DFT results

We ran full matrix elements in PBEsol, on HSE06's bands on orthorhombic K3O3Sm (Imma) and found that its mobility of electrons from a full-matrix-element calculation is 32 cm² V⁻¹ s⁻¹.